Calculated properties

r²SCAN+rVV10 gives Mo_5 cluster on the bare WC(0001) surface with W as the outermost layer (most stable isomer not lying flat on the surface) a shortest Mo-Mo distance within the cluster of 2.34 Å, a shortest distance to a surface W atom of 2.43 Å, a net Bader charge on the cluster of -0.02 e, a net Hirshfeld spin moment on the cluster of 0.5 μB and an adhesion energy against the free cluster frozen in this shape (positive if bound) of 14.77 eV. HISS predicts that interstitial H near the interface of amorphous HfO2 on amorphous SiO2 (0.4 Å into the amorphous SiO2 from interface 2, bonded to 1 O at charge +1, bonded to 1 Si at charge -1, Fermi level at the VBM of amorphous HfO2, against H2 molecules) (remark: one site in one model; the H stays a proton, with its electrons on the stack's own atoms; not checked against measurements) has a formation energy (charge 0) of 1.85 eV. transition-state theory with Eckart tunneling on PW6B95-D3(BJ)//ωB97X-D3(BJ) gives the gas-phase reaction Si(CH3)3(N(CH3)2) + Si(OH)(CH3)(OSiH3)2 → Si(CH3)(OSiH3)2(OSi(CH3)3) + HN(CH3)2 (second reactant: a molecular model of a silanol beside a methyl; surface modeled: a low-k organosilicate) (remark: not checked against measurements; part of the path wasn't followed, so the barrier may be higher) a log10 of the rate constant in cm³ molecule⁻¹ s⁻¹ (100 °C, high-pressure limit) of -21.7, a log10 of the rate constant in cm³ molecule⁻¹ s⁻¹ (200 °C, high-pressure limit) of -20.9, a log10 of the rate constant in cm³ molecule⁻¹ s⁻¹ (300 °C, high-pressure limit) of -20.3 and a log10 of the rate constant in cm³ molecule⁻¹ s⁻¹ (400 °C, high-pressure limit) of -19.9. PBE0-D3(BJ)//ωB97X-D3(BJ) gives gaseous Zn(CH2SiMe3)Cl (name: chloro(trimethylsilylmethyl)zinc) (remark: not checked against measurements) an adiabatic ionization energy of 8.97 eV, an adiabatic electron affinity of 0.41 eV and an anion vertical detachment energy of 1.43 eV. r²SCAN ΔSCF on r²SCAN+rVV10 geometries gives a Cl atom (bonded to Si; accepting an H bond from O; one of 2 alike) of intact adsorbed SiCl2 on a-SiO2 with OH coverage of 4.1 nm⁻² (surface concentration Γ = 0.69 nm⁻²) (remark: its lab check passed, but had no case like this; one small patch, and a learned potential made the glass; the surface is metastable, as it has a lower form; at best metastable, as a reacted form is lower) a core-level Cl 2p3/2 binding energy (from the vacuum level of the adsorbate-free surface, calibrated to one measured line) of 204.82 eV. LAK on r²SCAN geometries gives an O vacancy (charge +1; the missing O was bonded to 1 In, 1 Ga and 1 Zn; nearest metals In at 1.8 Å, Zn at 2.1 Å, Ga at 2.8 Å, In at 3.0 Å and Ga at 3.3 Å) in InGaZnO4 (amorphous, low density, 5.24 g/cm³) (remark: not checked against measurements; a learned potential made the glass; this form is never the stable one in HSE06) a standard deviation of the whole ESR pattern from In, Ga and H hyperfine splittings of 500.1 mT, a standard deviation of the whole ESR pattern from In, Ga and H hyperfine splittings (without the nucleus that adds most) of 9.2 mT and a participation ratio of the spin (as a share of a cell of about 170 atoms) of 0.030. PBEsol gives the band of the Al-O stretch of OH bonded to two Al (the lower in wavenumber of 2 such; 2 modes per cell) at the reacting site after the step O-H* + MoOCl4 → O-MoOCl3* + HCl on hydroxylated alpha-Al2O3 (0001) carrying 15.3 × 10¹⁴ bridging OH/cm² (computational cell 1.4 nm² in area) (remark: such values missed their lab check in r2SCAN+rVV10; the product may have lower forms; less sure, as it couples to atoms that were held) a harmonic wavenumber (intensity-weighted mean) of 660 cm-1. HSE06 (relaxed in HSE06) + transition-state theory with r²SCAN prefactors predicts that H interstitial in amorphous In-Ga-Zn-O (In:Ga:Zn = 2:1:1) (mean of the values at the individual sites) (remark: a learned potential made the glass; not checked against measurements; in r2SCAN it would probably ionise first at some sites) has a log10 of the lowest-barrier hop's rate per second (charge -1, H moves among the metals, at 100 °C) of 2.4, a log10 of the lowest-barrier hop's rate per second (charge -1, H moves among the metals, at 250 °C) of 5.5 and a log10 of the lowest-barrier hop's rate per second (charge -1, H moves among the metals, at 400 °C) of 7.2. r²SCAN+rVV10 gives a single N adatom on Pt(111) (remark: the program warned about an electronic state) a distance to the nearest Pt atom (at the easiest hop's saddle) of 1.86 Å, a height above the clean surface's outermost atom (at the easiest hop's saddle) of 1.26 Å, a Bader charge (at the easiest hop's saddle) of -0.56 e and a magnitude of its Hirshfeld spin moment (at the easiest hop's saddle) of 0.00 μB. r²SCAN ΔSCF on r²SCAN+rVV10 geometries gives a Si atom (in ClH2Si; bonded to 2 H and Cl, and to N of the surface) of reacted SiH2Cl2 (split into ClH2Si (on N and Si) and Cl (on Si)) on clean β-Si3N4(0001) surface (surface concentration Γ = 0.67 nm⁻²) (remark: its lab check passed, but had no case like this; the surface is metastable, as it has a lower form; other products may be lower) a core-level Si 2p3/2 binding energy (from the vacuum level of the adsorbate-free surface, calibrated to one measured line) of 107.77 eV, a core-level Si 2p3/2 binding-energy shift (relative to the substrate's own line) of 0.96 eV, an initial-state part of the Si 2p3/2 shift (relative to the substrate's own line) of 0.71 eV and a final-state (screening) part of the Si 2p3/2 shift (relative to the substrate's own line) of 0.25 eV. scalar-relativistic r²SCAN predicts that an isolated Li⁰–Cr⁰ atom pair (energetically most favorable electronic state identified) has a highest occupied orbital energy (0.3 Å apart) of -4.78 eV, a highest occupied orbital energy (0.35 Å apart) of -4.84 eV, a highest occupied orbital energy (0.4 Å apart) of -4.98 eV, a highest occupied orbital energy (0.45 Å apart) of -5.20 eV, a highest occupied orbital energy (0.5 Å apart) of -4.91 eV and a highest occupied orbital energy (0.6 Å apart) of -4.55 eV. r²SCAN on r²SCAN+rVV10 geometries predicts that one NH3 molecule in BPSG oxide with atomic ratios B/Si = 3/14 and P/Si = 2/14 (simulation cell Si28B6P4O75) (site: bottleneck of one cell, ring atoms: 5 Si, 1 B, 1 P, 7 O, center to nearest atom of undisturbed glass: 2.14 Å, closest contact: H–O 2.12 Å) (remark: not checked against measurements; the glass is a bond-switching model; a lower path may be missing) has a barrier to permeation (highest point of the easiest path through the glass, relative to the free gas) of 0.56 eV and a barrier to diffusion (highest point of the easiest path through the glass, relative to the lowest site) of 1.31 eV. transition-state theory on r²SCAN+rVV10 gives the reaction [CHO2]* + Hf(NMe2)4 → NMe2* + [CHO2]Hf(NMe2)3* (Hf(NMe2)4 = tetrakis(dimethylamido)hafnium) at a full inhibitor layer of HCOOH (bound by HCOOH → CHO2* + ½ H2; 7.6 per nm²) on clean (0001) facet of Ru (surface cell area 1.57 nm², p = 10 Pa) (remark: not checked against measurements; an inhibitor lifts off the surface, over an unknown barrier; includes a rearrangement of the surface; with estimated vibrations) a log10 of the prefactor of the reaction from the adsorbed state in s⁻¹ (250 °C) of 8.6 and a log10 of the rate constant of the reaction from the adsorbed state in s⁻¹ (250 °C) of -12.3. CCSD(T)//ωB97X-D3(BJ) gives the gas-phase dissociative ionization e⁻ + n-C6H14 → CH3CHCH2CH2CH2CH3 + H⁺ + 2 e⁻ (parent molecule: hexane) a thermochemical threshold energy at 0 K of 17.78 eV. r²SCAN+rVV10 on rescaled rev-vdW-DF2 geometries gives B-substituted Ti(0001) (one host atom replaced in the top layer) (remark: the same calculation in rev-vdW-DF2 missed its lab check on pure metals; magnetic, but relaxed without spin) a substitution energy (B taken from gaseous BH3 minus 3/2 H2, Ti returned to solid Ti) of -1.14 eV and a segregation energy (from the like site 4.5 Å deep, negative if this site is favored) of -0.60 eV. PBEsol ΔSCF on r²SCAN geometries predicts that the mean line of the regular Ti atoms inside the electrode in a stack of monoclinic HfO2(010) between TiN(001) electrodes with 3.7 more O per nm² (remark: one small model of the interface) has a core-level Ti 2p3/2 binding energy (from the Fermi level, calibrated to one measured line) of 455.43 eV. r²SCAN+rVV10 gives one Sr atom on free-standing graphene with a four-atom hole (one C and its three neighbours) whose 6 rim atoms each carry one H (where it lands) a Bader charge of Sr of 1.56 e, a Hirshfeld moment of Sr of 0.00 μB, a net spin moment of 0 μB and a shortest Sr-C distance of 2.60 Å. dielectric-dependent range-separated hybrid r²SCAN gives freestanding 2H-MoS2 (monolayer, 4% biaxial tensile strain) with one adsorbed Au atom a most stable charge with Fermi level in mid gap of 0.00 e, a highest stable charge of 1 e and a lowest stable charge of 0.00 e. r2SCAN gives Zr3O (space group R-3c) (crystal structure from r2SCAN) a product ρλ of resistivity and mean free path (constant mean free path, along a) of 49.7 ×10⁻¹⁶ Ω m², a product ρλ of resistivity and mean free path (constant mean free path, along c) of 20.8 ×10⁻¹⁶ Ω m² and a product ρλ of resistivity and mean free path (constant mean free path, from the conductivity's mean over directions) of 34.0 ×10⁻¹⁶ Ω m². PBEsol + Boltzmann transport with a constant mean free path predicts that lanthanum nickel carbide (LaNiC2) (space group Amm2) (r2SCAN-relaxed structure, a < b < c) (remark: not checked against measurements) has a transverse orbital magnetoresistance Δρ/ρ (averaged over three axes, with field times mean free path at 100 T nm) of 0.42 %, a transverse orbital magnetoresistance Δρ/ρ (averaged over three axes, with field times mean free path at 1000 T nm) of 23 %, a longitudinal orbital magnetoresistance Δρ/ρ (averaged over three axes, with field times mean free path at 100 T nm) of 0.27 % and a longitudinal orbital magnetoresistance Δρ/ρ (averaged over three axes, with field times mean free path at 1000 T nm) of 14 %. rev-vdW-DF2 gives Al(C2H5)F2 on Al-terminated gamma-TiAl(110) a zero-point energy change on adsorption of 0 eV, a net Bader charge on the adsorbate of -1.03 e, a work function change on adsorption (one adsorbate per 1.37 nm²) of 0.19 eV and a highest harmonic wavenumber of the adsorbate of 2963 cm-1. r²SCAN+rVV10//rev-vdW-DF2 gives SiH3Cl* → SiH3* + Cl* on Si/Ti-terminated Ti5Si3(0001) (remark: the same calculation in rev-vdW-DF2 missed its lab check; run without spin, with rev-vdW-DF2's change with spin added; the program warned about an electronic state; an earlier saddle may be higher; it probably has a faster way to split; no saddle, and the path may rise further) an energy of the proposed path's top above the adsorbed reactant of 0.06 eV and an energy of the proposed path's top relative to the gas-phase reactant of -2.73 eV. r²SCAN-D4/SMD//B3LYP-D4 predicts that the aqueous cleavage of the Si-O bond of Si(CH3)2(OH)-OH (a cluster model of a low-k organosilicate) by H3PO4 (3 further explicit waters, etchant at 1 mol/L, direct path with no adduct) (remark: this method missed its lab check) has a Gibbs energy barrier at 25 °C (largest rise from the reactants or any minimum reached first) of 86.5 kJ/mol and a log10 of the Eyring rate per bond in s⁻¹ (25 °C, 1 mol/L of etchant) of -2.4. ωB97M-V/C-PCM//B3LYP-D4 gives the Ge–H oxidation reaction between the germanium model cluster GeH(GeH3)(OH)-H and H2O2 in water (one-step oxidation pathway at c_etchant = 1 M, model with 3 additional explicit H₂O) (remark: this method missed its lab check; B3LYP-D4 and ωB97M-V disagree, so the saddle may be misplaced; probably too high, as this functional overestimates saddles with a long O-O bond; ωB97M-V's barriers for Ge and SiGe are far above those from measured etch rates) a Gibbs energy barrier at 25 °C (largest rise from the reactants or any minimum reached first) of 164.4 kJ/mol and a log10 of the Eyring rate per bond in s⁻¹ (25 °C, 1 mol/L of etchant) of -16.0.